Computed values

r2SCAN+rVV10 predicts that the reaction PHC(CH3)3* → PH* + H* + CH2C(CH3)2(g) (β-hydride elimination; the group's β H atom goes to a surface P atom that is bonded to its site) at two bonded surface atoms (Ga-PHC(CH3)3 and P-H) on otherwise clean GaP(110) (1.25 nm² cell) (remark: not checked against measurements) has an overall reaction energy, products separated of 1.72 eV, an energy change of reaction up to the adsorbed products of 1.25 eV and a desorption energy of the gaseous product of 0.47 eV.

rev-vdW-DF2 predicts that Co(iPr-dad)2 adsorbed on Si-terminated CoSi2(111) precovered with 6.1 Co per nm² (1.49 nm² cell, iPr-dad: 1,4-diisopropyl-1,4-diazabutadiene) (remark: this method missed its lab check on clean surfaces) has an adsorption energy ΔE_ads (exothermic negative) of -3.51 eV.

r²SCAN predicts that Ti incorporated on the Hf sublattice (Ti(Hf)) in ZrHfO4 (space group No. 7) (overall spin moment 1 μB when the defect charge is +1, 0 μB when it is 0) (remark: the same atoms are lower as another defect; one charge would lose its carrier to a band; the host itself traps this carrier about as well; this method missed its lab check) has a (0/+1) defect level above the top of the valence band of -0.05 eV and a (0/+1) defect level below the bottom of the conduction band of 4.52 eV.

r2SCAN molecular dynamics gives the recoil ejection of F from the surface of initially bare Al(111), then modified (added F: 21.8 per nm²) (kick along the outward normal to the F atom, which has 2 F-Al bonds to the surface and is outermost, 0.83 nm² cell at 0 K) (remark: this method missed its lab check on differences between elements' cohesive energies; the fragment may still share charge with the slab where its flight was stopped; from the kinematics of one elastic head-on hit from behind, so not a sputtering threshold) a minimum incident He ion energy to reach the recoil threshold of 16.7 eV, a minimum incident Ne ion energy to reach the recoil threshold of 9.61 eV, a minimum incident Ar ion energy to reach the recoil threshold of 11.0 eV, a minimum incident Kr ion energy to reach the recoil threshold of 15.9 eV, a minimum incident Xe ion energy to reach the recoil threshold of 21.7 eV and a threshold electron energy for knock-on ejection of 77.3 keV.

RPBE on r2SCAN+rVV10 geometries predicts that one Cd atom on a substrate-free 1H-MoSe2 single layer with an isolated Se vacancy in the upper atomic plane of Se (remark: not checked against measurements) has an energy barrier for penetration through the sheet from above, measured from the landing site of 4.80 eV and a ΔE‡ for upward passage through the sheet, relative to the landing site on the lower face of 4.92 eV.

r2SCAN-D4/SMD//B3LYP-D4 gives Si-Si cleavage by OH⁻(aq) in silicon modeled as the SiH3-SiH3 cluster (no extra explicit H2O, [etchant] = 1 M, associative mechanism) (remark: this method missed its lab check; the change with temperature is unreliable; the vibrations don't confirm a saddle; with so few waters the barrier may be far off) a log10(k_Eyring/s⁻¹) per bond at 80 °C with 1 mol/L etchant of 8.4.

r2SCAN ΔSCF gives an In atom (neighbours O at 2.09, 2.12, 2.12, 2.13, 2.25 and 2.46 Å; nearest metal In at 3.10 Å; 2.59 Å from the defect) at interstitial H (charge +1; as a hydroxyl; nearest metals In at 2.5 Å, In at 2.6 Å, In at 2.6 Å, In at 2.8 Å and In at 3.1 Å) in amorphous InGaZnO_x (In/Ga/Zn molar ratio 10/1/1) (remark: not checked against measurements; a learned potential made the glass; includes a lasting rearrangement of the glass; without the cell's charged background, about 0.2 eV higher per unit of positive charge) a ΔE_B(In 3d) with respect to the pristine-film In average of -0.08 eV.

r²SCAN predicts that an In atom (bonded to 6 O; 3.16 Å from the defect) at an O vacancy holding one H (charge +1; as H on metal; the missing O was bonded to 2 In and 1 Ga; nearest metals Ga at 1.9 Å, In at 2.3 Å, In at 2.6 Å, In at 3.2 Å and In at 3.4 Å) in amorphous InGaO_x (In/Ga = 2/1) (remark: not checked against measurements; a learned potential made the glass; without the cell's charged background, about 0.2 eV higher per unit of positive charge; with the core hole its sign may differ) has an initial-state ΔBE(In 1s) vs. the In mean in the defect-free film of 0.49 eV and an initial-state chemical shift of the In 1s XPS binding energy from the same atom's defect-free value of 0.05 eV.

rev-vdW-DF2 gives Pd substituting for one Si atom at a depth of 3.2 Å in Si-terminated Mo3Si(110) a height h of Pd above the top atoms of the bare surface of -3.21 angstrom, a displacement Δr of Pd from its nominal lattice site of 0.03 angstrom, a shortest Pd–Mo distance of 2.68 angstrom, a net Bader charge of Pd of -0.87 e and a Δr_max (host atoms) of 0.06 angstrom.

GGA-PBEsol predicts that perovskite BaZrO3 with 4 Sn for Zr in 8 formula units (one quasi-random cell, stress-free, space group P2/m, pseudocubic axes a ≤ b ≤ c, single domain at 0 K and fixed strain) (remark: the same calculation in r2SCAN+rVV10 missed its lab check; its symmetry isn't settled) has a Tr(ε_static)/3 of 31.6, a static k-value in the a direction of 31.4, an ε_b(0) of 32.2 and a static permittivity ε_c of 31.1.

r2SCAN+rVV10//rev-vdW-DF2 predicts that CCOH adsorbed on Al/Ru-terminated RuAl(110) (remark: the same calculation in rev-vdW-DF2 missed its lab check; the slab's lower magnetic state isn't used) has a formation energy relative to CH4(g), H2O(g) and H2(g) of 3.22 eV.

r²SCAN gives a free-standing 1.06 nm diameter [2-1-10] nanowire of trigonal Al3Cu2 (space group No. 164) (Al15Cu10 per period, 25 atoms in total) (remark: magnetic here, unlike the bulk, perhaps spuriously; not relaxed again in its lowest spin state; another spin state competes) a max. site magnetic moment of 0.08 Bohr magnetons, a minimum local magnetic moment (negative if antiparallel to the largest) of -0.08 Bohr magnetons and a Σμ_i over all atoms in the 25-atom cell of 0.03 Bohr magnetons.

HSE06 on r2SCAN geometries gives a Zn atom (bonded to 4 O; 2.79 Å from the defect) at interstitial H (charge +1; as a hydroxyl; nearest metals Zn at 2.3 Å, Zn at 2.4 Å, Zn at 2.5 Å, Zn at 2.8 Å and In at 3.3 Å) in amorphous InZnO_x (In/Zn = 1/3) (remark: such values missed their lab check; a learned potential made the glass; includes a lasting rearrangement of the glass; the sign means little, as η is near 1) a C_Q(⁶⁷Zn) of 25.8 MHz.

HSE06 ΔSCF on r2SCAN geometries predicts that an O atom (neighbours Ga at 1.77 Å (which has 4 O), Ga at 1.78 Å (4 O); 2.84 Å from the defect) at an O vacancy (charge +2; the missing O was bonded to 3 Ga; nearest metals Ga at 2.2 Å, Ga at 2.4 Å, Ga at 2.5 Å, Ga at 2.5 Å and Ga at 2.8 Å) in amorphous Ga-Zn oxide (Ga:Zn = 5:1) (remark: not checked against measurements; a learned potential made the glass; includes a lasting rearrangement of the glass; without the cell's charged background, about 0.2 eV higher per unit of positive charge) has a ΔE_B(O 1s) with respect to the pristine-film O average of -0.60 eV.

r²SCAN predicts that the Hf–O complex (Hf(In)–O(i)) in bixbyite In2O3 (space group No. 206) (lowest-energy configuration for each charge state) (remark: not checked against measurements) has a relaxation volume in charge state -1 with the Fermi level at the valence band maximum of 6.0 Å^3, an Ω_rel for q = -1 with E_F at the conduction-band minimum of 0.6 Å^3, a (dE_f/dε_∥)_min over orientations, (001) biaxial strain, tension positive, q = -1, E_F = E_VBM of -70 meV/%, a (dE_f/dε_∥)_max over orientations, (001) biaxial strain, tension positive, q = -1, E_F = E_VBM of -58 meV/%, a strain sensitivity of the defect formation energy under [110] uniaxial tensile stress, signed minimum over orientations (q = -1, Fermi level at VBM) of -47 meV/% and a max. dE_f/dε over orientations (uniaxial stress ∥ [110], tensile ε > 0, q = -1, E_F = E_VBM) of 6 meV/%.

r²SCAN predicts that the 11 non-hydroxyl O atoms (those within 4 Å of the defect) at interstitial H (charge +1; as a hydroxyl; nearest metals In at 2.7 Å, In at 2.8 Å, Zn at 2.9 Å, Zn at 2.9 Å and Ga at 3.1 Å) in amorphous InGaZnO_x (In/Ga/Zn molar ratio 1/1/2) (remark: not checked against measurements; a learned potential made the glass; without the cell's charged background, about 0.2 eV higher per unit of positive charge) has an average defect-induced change in the initial-state O 1s binding energy of the same atoms of -0.04 eV.

binary-encounter-Bethe (BEB) theory on G0W0 levels//ωB97X-D3(BJ) gives gaseous ICN (name: cyanogen iodide) (remark: not checked against measurements) a total electron-impact ionization cross section Q_ion(12 eV) of 0.227 Å², a total electron-impact ionization cross section Q_ion(15 eV) of 1.20 Å², a total electron-impact ionization cross section Q_ion(20 eV) of 3.12 Å², a total electron-impact ionization cross section Q_ion(30 eV) of 5.64 Å², a total electron-impact ionization cross section Q_ion(50 eV) of 7.57 Å² and a total electron-impact ionization cross section Q_ion(70 eV) of 7.88 Å².

G0W0@ωB97X-D3(BJ)//ωB97X-D3(BJ) gives gaseous GaMe(Me-amd) (name: (N,N'-dimethylacetamidinato)(methyl)gallium) (remark: not checked against measurements) an ionization energy of occupied level 7, counted from the highest, degenerate levels grouped of 12.3 eV, an ionization energy of occupied level 8, counted from the highest, degenerate levels grouped of 12.8 eV, an ionization energy of occupied level 9, counted from the highest, degenerate levels grouped of 13.4 eV, an ionization energy of occupied level 10, counted from the highest, degenerate levels grouped of 13.7 eV, an ionization energy of occupied level 11, counted from the highest, degenerate levels grouped of 14.2 eV and an ionization energy of occupied level 12, counted from the highest, degenerate levels grouped of 14.5 eV.

transition-state theory on r2SCAN+rVV10 predicts that the etch step (*O)3SiH + H2O(g) → (*O)2SiH(OH) + *OH (H2O breaking the Si-O back bond) on α-cristobalite SiO2(101) with 4.9 Si-H per nm² (1.63 nm² cell) (remark: this method missed its lab check on barriers) has a log10 of the rate of passage through the TS in s⁻¹ per free site from the gas-phase reactant at 1 Torr and 25 °C of -17.4, a log10 of the rate of passage through the TS in s⁻¹ per free site from the gas-phase reactant at 1 Torr and 250 °C of -9.0, a log10 of the rate of passage through the TS in s⁻¹ per free site from the gas-phase reactant at 1 Torr and 600 °C of -4.4, a common logarithm of the rate coefficient in s⁻¹ for crossing the barrier from the adsorbed state at 25 °C of -11.8 and a common logarithm of the rate coefficient in s⁻¹ for crossing the barrier from the adsorbed state at 250 °C of -1.9.

CCSD(T)//ωB97X-D3(BJ) gives the gas-phase ligand exchange Ta(CH3)3Cl2 + GeH4 → TaH(CH3)2Cl2 + GeH3CH3 (remark: not checked against measurements; its basis overbinds saddles with such heavy atoms, so the barrier is probably too low) an activation enthalpy ΔH‡ at 298 K for the singlet pathway from isolated reactants of 133.6 kJ/mol.

r2SCAN+rVV10 gives the reaction Al-N + H2S → Al-SH + H-N of one molecule with one Al-N bond in amorphous phase of AlN (for one representative 1.87 Å Al–N bond, attacked Al coordinated by 4 N, leaving N by 3 Al, at 110° and 114° to the breaking bond) (remark: a learned potential made the glass; the molecule falls apart with no barrier; the attacked bond doesn't fully break) a theoretical Γ–Γ gap of the periodic cell in the product configuration of 2.31 eV.

RPBE on r2SCAN+rVV10 geometries predicts that an MFM capacitor at 0 V (ferroelectric: tetragonal P4mm PbTiO3 (001), both electrodes: Al (001)) (16-cation-plane film, TiO2-terminated at the bottom and PbO-terminated at the top, Al (fcc) strained to the film in-plane lattice, sharp interfaces, single domain, polarization up, toward the top electrode) (remark: not checked against measurements; carriers spilled into the film in r2SCAN+rVV10, so barriers and fields reflect a pinned band edge, not the interface) has an internal electric field along the film normal (positive along the polarization) of 1.3 MV/cm.

GGA-PBEsol predicts that the band of the rock of CH3 bonded to N (mixed with the antisymmetric deformation of CH3 bonded to N; the highest in wavenumber of 4 such; one mode per cell) at the reacting site after the step SiMe2(NMe2)2 → SiMe2(NMe2)* + NMe2* on pristine α-Al2O3(0001) (1.4 nm² per periodic cell) (remark: not checked against measurements; other bonds also changed, which the equation doesn't show; the product may have lower forms) has an I_IR per cell (E ⊥ surface) of 13 km/mol.

ωB97M-V//ωB97X-D3(BJ) gives the gas-phase reaction Hf(MeCp)2(CH3)2 + Si(OH)(CH3)(OSiH3)2 → Hf(OSi(CH3)(OSiH3)2)(MeCp)(CH3)2 + MeCpH (second reactant: a molecular model of a silanol beside a methyl; surface modeled: a low-k organosilicate; MeCpH: 1-methylcyclopentadiene) (remark: not checked against measurements; part of the path wasn't followed, so the barrier may be higher) an activation enthalpy ΔH‡ at 298 K for the singlet pathway from isolated reactants of 48.9 kJ/mol.